dissociative ionization of gaseous WSCl2 into WSCl + Cl⁺ + 2 e⁻ by electron impact | B2GP-PLYP-D3(BJ)//ωB97X-D3(BJ) (remark: not checked against measurements; a ground state's spin is unsure) | thermochemical threshold Eth(0 K): 17.52 eV
gas-phase dissociative electron attachment e⁻ + Bi(vinyl)2 → Bi(vinyl)⁻ + C2H3 | CCSD(T)//ωB97X-D3(BJ) (remark: not checked against measurements) | thermochemical threshold Eth(0 K): 0.96 eV
gas-phase dissociative ionization e⁻ + PMe2(NHMe) → PMe(NHMe) + CH3⁺ + 2 e⁻ | CCSD(T)//ωB97X-D3(BJ) (remark: not checked against measurements) | thermochemical threshold Eth(0 K): 12.74 eV
the gas-phase dissociative electron attachment e⁻ + InBr3(NHMe2) → InBr2(NHMe2)⁻ + Br | r2SCAN-D4//ωB97X-D3(BJ) (remark: not checked against measurements) | thermochemical threshold Eth(0 K): 0.85 eV
the gas-phase dissociative electron attachment e⁻ + CF3CH=CHF → CF3CCHF + H⁻, parent molecule: (E)-1,3,3,3-tetrafluoropropene | r2SCAN-D4//ωB97X-D3(BJ) (remark: not checked against measurements) | thermochemical threshold Eth(0 K): 4.07 eV
gas-phase ion-pair formation e⁻ + GeCl4(NMe3) → GeCl4⁻ + NMe3⁺ + e⁻ | B2GP-PLYP-D3(BJ)//ωB97X-D3(BJ) (remark: not checked against measurements) | thermochemical threshold Eth(0 K): 6.15 eV
gas-phase ion-pair formation e⁻ + ZrCl4(PMe3) → ZrCl3(PMe3)⁺ + Cl⁻ + e⁻ | ωB97M-V//ωB97X-D3(BJ) (remark: not checked against measurements) | thermochemical threshold Eth(0 K): 7.01 eV
gas-phase dissociative electron attachment e⁻ + AlH(SMe) → AlH + SMe⁻ | CCSD(T)//ωB97X-D3(BJ) (remark: not checked against measurements) | thermochemical threshold Eth(0 K): 0.56 eV